Simulation summary

## OH adsorbed on hydroxylated α-Al2O3(0001), with 5.1 terminal OH and 5.1 bridging OH per nm², molecular adsorption, coverage 0.73 nm⁻²
rev-vdW-DF2//r2SCAN+rVV10 results
remark: not checked against measurements; the gap nearly closes, so it's sensitive to the cell and method; at best metastable, as a reacted form is lower in r2SCAN+rVV10; a bond of the surface opens
adsorption energy, negative when adsorption is favourable: -1.61 eV

## α-quartz SiO2 [P3_221], S_O defect
DD-RSH-CAM results
remark: a charge may not be stable; the carriers may be the host's own; the host's gap may be too wide
ε(4+/3+) − E_v: 0.04 eV
E_c − ε(4+/3+): 10.92 eV

## the reaction Ta(CH3)3(NH2)Cl2* → Ta(CH3)3Cl2* + NH2* on N-terminated ε-TaN(10-11)
RPBE//rev-vdW-DF2 results
remark: a bond is so stretched that an adsorbate may be little more than its pieces; a pose with a barely broken bond is lower; the barrier may be too low, as DFT didn't follow the whole path
activation energy (E_a) relative to the adsorbed reactant state: 0.04 eV

## Ge(100)-2×1 saturated with one SH and one H per dimer (SH groups aligned on one side of the row), gain peak (mostly the symmetric C-H stretch of CH3 bonded to N) in the infrared difference spectrum (after less before, reacting groups only, field normal to the surface, 20 cm-1 line width) of the step S-H* + Hf(NMe2)4 → S-Hf(NMe2)3* + HNMe2, cell covering 1.3 square nanometres
r2SCAN+rVV10 results
remark: not checked against measurements; the product may have lower forms
height-matched single-line IR intensity gained per simulation cell: 76 km/mol

## TiAlN2 [I41/amd], P migration by the interstitial mechanism, at rest P takes a site of N and pushes that atom out, in the slowest direction, along [001]
r2SCAN + harmonic transition-state theory results
remark: not checked against measurements; the small cell strains the interstitial, raising its energy; the small cell strains the saddle, raising its energy; one saddle of the network is mostly a move of host atoms, with an assumed prefactor; most of the impurity would be trapped at vacancies, so a measured diffusivity would be lower
log10 diffusivity (m²/s, T = 100 °C): -38.3
log10 diffusivity (m²/s, T = 400 °C): -24.2
log10 diffusivity (m²/s, T = 800 °C): -17.7
Arrhenius activation energy E_a of diffusion at 400 °C: 2.34 eV
log₁₀[D₀/(m² s⁻¹)] at 400 °C: -6.7

## one CO2 molecule on a suspended h-BN monolayer with an H-passivated 13-atom hole (three rings sharing one B), one H on each of its 9 rim atoms, activated complex for permeation
r2SCAN+rVV10 results
longest intramolecular C-O bond length: 1.169 Å
pore expansion ⟨Δr_∥⟩ (mean in-plane displacement of the nearest atoms, positive away from the guest): 0.03 Å
maximum displacement magnitude u_max among sheet atoms: 0.33 Å
membrane deformation energy: 0.03 eV
total m_spin: 0.00 μ_B

## clean Ru(0001), band of the skeletal bend at W bonded to five F and three Ru (mixed with the Ru-F stretch of F bonded to Ru and W; the higher in wavenumber of 2 such; one mode per cell) at the reacting site before the step WF5* → WF4* + F* (earlier: WF6 dissociates at its bond to F), cell covering 1.0 square nanometres
GGA-PBEsol results
remark: not checked against measurements
infrared intensity per cell for polarization perpendicular to the surface: 0.1 km/mol

## GaN [P6_3mc], ordered substitutional alloy with Sc occupying 1/6 of the Ga sites, WZ structure, P31m Ga5ScN6 cell, charge state q = 0, (10-10)[-12-10] shear loading, other σ_ij = 0
HSE06 on r2SCAN geometries results
remark: not checked against measurements; earlier instabilities weren't tested
ideal shear strength (estimated at the r2SCAN peak strain): 15.0 GPa

## amorphous In-Ga-Zn-O (In:Ga:Zn = 3:1:2), O atom (bonded to 3 In and 1 Ga; 3.87 Å from the defect) at an O vacancy (charge +2; the missing O was bonded to 2 In, 1 Ga and 1 Zn; nearest metals In at 2.0 Å, Ga at 2.1 Å, In at 2.6 Å, Zn at 2.8 Å and Zn at 3.2 Å)
HSE06 on r2SCAN geometries results
remark: such values missed their lab check; a learned potential made the glass; includes a lasting rearrangement of the glass; the sign means little, as η is near 1
¹⁷O C_Q: 3.26 MHz

## substitutional fluorine impurity (F_O) in an amorphous oxide of In and Zn in the atomic ratio 1:2, at an O site originally bonded to Zn at 1.93 Å, Zn at 2.07 Å, Zn at 2.07 Å, Zn at 2.15 Å, Zn at 2.16 Å
DD-PBE0 results
remark: a learned potential made the glass; not checked against measurements; one site in one model
Fermi level, counted upwards from the conduction band minimum, at which the ion takes two electrons and parts into a neutral O vacancy and a distant ion (charge +1): 0.54 eV

## AlP (F-43m) with Se on 3.12% of the P sites (7.6×10²⁰ cm⁻³), periodic array of neutral dopants, at the undoped r2SCAN lattice, no spin-orbit coupling
LAK on r2SCAN geometries results
remark: the same calculation in HSE06 missed its lab check
computed E_g(charged) − E_g(neutral) for the undoped host with as many extra electrons in jellium: -0.004 eV
optical effective mass of the undoped host with the same number of electrons added in a jellium background: 0.450 m_e
bare free-carrier plasmon energy of the impurity-free host with the same number of added electrons in jellium: 1.53 eV

## PtSSe/ZrS2 heterobilayer (PtSSe on top, Se-Pt-S from the bottom) with the top layer slid 5/6 of the long cell diagonal from AbC CbA stacking, in-plane positions lettered from the bottom up, anions as capitals, layers strained to match, AbC AcB corresponds to 1/3
r2SCAN+rVV10 results
remark: not checked against measurements
total energy relative to the AbC AcB stacking: 51.49 meV per unit cell
perpendicular distance between facing atomic planes of neighbouring layers: 3.434 Å
potential step (top vacuum minus bottom vacuum): -612.0 mV

## wurtzite ZnO [P63mc], N on O's site next to S on O's site, charge +2, spin 1/2, about C1 symmetry, nucleus: Zn with 3 O at 1.95 to 1.97 Å and 1 N at 2.05 Å, 2.05 Å from the atom with the most spin
PBEsol on HSE06 geometries results
remark: the isotropic part lacks core polarization
⁶⁷Zn Fermi contact parameter a: -8.82 MHz
Zn-67 anisotropic HFCC A_dip (A∥ = A_iso + 2A_dip): 1.37 MHz

## ordered Mg0.5Zn0.5O [Pmc2_1], Mn_Zn defect, ordered alloy
r²SCAN results
manganese Bader net charge at a total defect charge of +2: 1.90 e
manganese Bader net charge at a total defect charge of +1: 1.72 e
manganese Bader net charge at a total defect charge of 0: 1.41 e

## gaseous AlBrI2, name: bromodiiodoaluminium
binary-encounter-Bethe (BEB) theory on G0W0 levels//ωB97X-D3(BJ) results
remark: not checked against measurements
total ionisation cross section σ_ion for 12 eV electrons: 1.35 Å²
total ionisation cross section σ_ion for 15 eV electrons: 4.87 Å²
total ionisation cross section σ_ion for 20 eV electrons: 9.64 Å²
total ionisation cross section σ_ion for 30 eV electrons: 15.0 Å²
total ionisation cross section σ_ion for 50 eV electrons: 17.8 Å²
total ionisation cross section σ_ion for 70 eV electrons: 17.5 Å²

## beta-Si3N4, Zn_i defect, neutral defects, 1 × 10²⁰ cm⁻³, directionally averaged
r2SCAN + T-matrix and Boltzmann transport results
remark: this method missed its lab check; this method makes the pure crystal's conductivity far too high; rough, as an atom is too loosely held to be harmonic
increase in inverse thermal conductivity at 300 K: 3.7 m K/kW

## freestanding (111)-oriented monoclinic HfO2 (P21/c) thin film with a thickness of 6 cation layers, no surface passivation, La incorporated on Hf sites of the uppermost cation layer, 2 per 49 Å² cell along with 1 oxygen vacancy
r2SCAN+rVV10 results
remark: this method missed its lab check
La segregation energy with respect to the middle of the slab (negative values favour segregation): -1.739 eV per La

## O/Al(110) at a coverage of 6.7 atoms/nm², recoil ejection of Al from the surface, Al kicked along the outward surface normal with 8.683 eV, bonded by 7 Al-Al and 4 Al-O bonds, 1.75 Å beneath the topmost atom, 0.90 nm² supercell, T = 0 K, single trajectory
r2SCAN molecular dynamics results
ΔE_pot(t = 67.09 fs): 6.03 eV
ΔE_pot(t = 84.18 fs): 6.47 eV
ΔE_pot(t = 99.18 fs): 6.84 eV

## migration of the complex of substitutional Cu and a vacancy on Rh sites along the Σ3 (112) symmetric tilt grain boundary about [1-10] in CsCl-structured RhAl
r²SCAN results
remark: not checked against measurements
point-defect segregation energy from bulk RhAl (negative if exothermic): -0.92 eV

## Os [P6_3/mmc], vacancy-assisted iron migration, substitutional on the Os site, paired with V_Os
RPBE on r2SCAN geometries results
remark: not checked against measurements
activation energy for migration within the (001) plane: 2.67 eV
upper limit on the migration energy for diffusion in all three dimensions: 2.79 eV
energy of the highest solute–vacancy exchange transition state above the lowest-energy solute–vacancy pair: 1.52 eV
solute–vacancy binding energy (positive = attractive): 0.03 eV

## amorphous In-Ga-Zn-O (In:Ga:Zn = 1:4:1), Ga atom (neighbours O at 1.83, 1.83, 1.86 and 1.87 Å; nearest metal In at 2.97 Å; 3.98 Å from the defect) at an O vacancy holding one H (charge 0; as H on metal; the missing O was bonded to 1 In and 2 Ga; nearest metals Ga at 1.7 Å, In at 2.2 Å, Ga at 2.9 Å, Ga at 3.2 Å and Ga at 3.6 Å)
r²SCAN results
remark: not checked against measurements; a learned potential made the glass; it may ionize in a larger cell; this method's Ga and In couplings were 30 to 70% too small in two measured radicals; the isotropic part lacks core polarization; this form is never the stable one in HSE06
⁶⁹Ga isotropic hyperfine coupling constant: 127 MHz
principal value of A(⁶⁹Ga) with the smallest magnitude: 124 MHz
principal ⁶⁹Ga hyperfine coupling constant of intermediate magnitude: 124 MHz
largest-magnitude principal value of the ⁶⁹Ga hyperfine tensor: 132 MHz

## the reaction Mo(CH3)Cl4* + H* → MoCl4* + CH4* on Mo(111)
harmonic transition-state theory on r2SCAN+rVV10//rev-vdW-DF2 results
remark: the same calculation in rev-vdW-DF2 missed its lab check on barriers; the path may rise further; a lower minimum lies just before the saddle; only an estimate, as no saddle converged; further bonds break past the saddle
log₁₀(k_1/s⁻¹), forward step, per site with θ = 1 for each adsorbed reactant, T = 200 °C: 9.2
log₁₀(k_1/s⁻¹), forward step, per site with θ = 1 for each adsorbed reactant, T = 300 °C: 10.6
log₁₀(k_1/s⁻¹), forward step, per site with θ = 1 for each adsorbed reactant, T = 400 °C: 11.5

## RuAl [Pm-3m], Mg randomly substituted for Ru, c = 11.8/100 per lattice site, or 24% relative to Ru sites only
GGA-PBEsol results
typical Mg–Mg nearest-neighbor distance: 3.12 Å
typical interatomic distance from magnesium to the closest ruthenium atom: 2.87 Å
typical interatomic distance from magnesium to the closest aluminum atom: 2.66 Å
typical Ru–Ru nearest-neighbor distance: 3.00 Å
typical interatomic distance from ruthenium to the closest aluminum atom: 2.51 Å
typical Al–Al nearest-neighbor distance: 2.81 Å

## tetragonal GeO2, nearest-neighbor Al_Ge–Al_Ge pair, lowest-energy structure taken separately for each charge
HSE results
remark: not checked against measurements
ε(0/-) − E_v: 0.24 eV
pressure coefficient of the energy separation from the VBM up to the (0/-1) level: -6 meV/GPa
∂(E_CBM − ε(0/-1))/∂P: 59 meV/GPa

## anatase TiO2 co-doped with 1 Ga and 1 V on Ti sites per 16 formula units, stress-free P1 structure, lowest-energy arrangement identified, parent anatase axes, a ≤ b
PBEsol on r2SCAN+rVV10 geometries results
remark: not checked against measurements
mean Ga Born charge Z* parallel to a: 3.93 e
avg. Ga Born effective charge (BEC, bb component): 3.79 e
avg. Ga Born effective charge (BEC, cc component): 3.94 e
mean O Born charge Z* parallel to a: -3.17 e
avg. O Born effective charge (BEC, bb component): -3.10 e
avg. O Born effective charge (BEC, cc component): -2.80 e

## Ta2Si [I4/mcm], freestanding 1.03 nm thick membrane with (100) surface orientation, made, thickness 10 atomic layers, two Si-terminated surfaces, T = 300 K, I ∥ [010]
RPBE on rescaled r2SCAN geometries results
remark: not checked against measurements
ballistic conductance per width G/W at -0.2 eV relative to the Fermi level: 4.82 G₀/nm
ballistic conductance per width G/W at -0.1 eV relative to the Fermi level: 4.20 G₀/nm
ballistic conductance per width G/W at +0.1 eV relative to the Fermi level: 4.22 G₀/nm
ballistic conductance per width G/W at +0.2 eV relative to the Fermi level: 5.69 G₀/nm

## surface reaction Al(N(CH3)2)3* -> Al(N(CH3)2)2* + N(CH3)2* on Al3Sc(111) terminated by both Al and Sc, precovered with 5.4 I per nm², 2.03 nm² of surface per periodic cell
rev-vdW-DF2 results
remark: this method missed its lab check on clean surfaces' barriers; it binds differently on the clean surface
transition-state destabilization relative to the clean surface, both energies referenced to the gas (positive = less stable): 1.74 eV

## monoclinic ZrO2 [P21/c], Sr on Zr's site next to Ta on Zr's site, charge 0, spin 1/2, about C1 symmetry
PBEsol on HSE06 geometries results
remark: this charge is never the stable one
combined contribution of all oxygen atoms to the net spin magnetisation: 1.00 electrons
combined contribution of all strontium atoms to the net spin magnetisation: 0.02 electrons
combined contribution of all tantalum atoms to the net spin magnetisation: 0.00 electrons
combined contribution of all zirconium atoms to the net spin magnetisation: -0.02 electrons

## amorphous In-Ga-Zn oxide (In:Ga:Zn = 2:1:1), In atom (with a share of the trapped electrons; neighbours O at 2.20, 2.20, 2.25, 2.29 and 2.37 Å; nearest metal In at 2.78 Å; 3.38 Å from the defect) at interstitial H (charge -1; as a hydroxyl; nearest metals In at 2.4 Å, Ga at 2.5 Å, In at 2.8 Å, In at 2.8 Å and In at 3.2 Å)
r²SCAN results
remark: such values missed their lab check, which had only other elements; a learned potential made the glass; it may ionize in a larger cell; metals trap two of the electrons, and in HSE06 such forms are almost never as stable as charge +1; includes a lasting rearrangement of the glass
¹¹⁵In nuclear quadrupole coupling constant (C_Q): -306 MHz
electric-field-gradient (EFG) asymmetry η: 0.55

## SiH3Cl adsorbed on Si-terminated TaSi2(10-12) precovered with 11.8 Si per nm², 1.53 nm² cell
rev-vdW-DF2 results
Si-H bond length of the adsorbed species: 1.49 Å
Si-Cl bond length of the adsorbed species: 2.08 Å

## Pca2_1 ZrO2 (111) slab in vacuum (6 cation layers), P along c, 1 × (+OH⁻ positive face, +H⁺ negative face), 2 La-for-Zr substitution and 1 V_O per 46 Å² surface cell, dopants in the first cation layer at the P-tail face
r2SCAN+rVV10 results
remark: not checked against measurements; includes a lasting rearrangement of the host; sensitive to the arrangement of H; the k-mesh can miss a band edge
ionization energy at the positive polar face: 6.53 eV
ionisation energy at the polarisation's negative face: 5.50 eV
depth of the conduction band minimum below the vacuum level of the positive polar face: 2.52 eV
EA (negative polar face): 1.49 eV
computed band gap (counting any surface states): 4.01 eV

## amorphous In-Ga-Zn oxide (In:Ga:Zn = 2:1:3), O atom (bonded to 3 In and 1 Zn; to 2 In and 2 Zn without the defect; 3.85 Å from the defect) at interstitial H (charge -1; as H on metal; nearest metals Zn at 1.7 Å, Zn at 1.8 Å, Zn at 1.9 Å, Ga at 3.5 Å and In at 3.5 Å)
LAK on r2SCAN geometries results
remark: such values missed their lab check; a learned potential made the glass; usually not the lowest form at this charge; includes a lasting rearrangement of the glass
¹⁷O C_Q: -2.36 MHz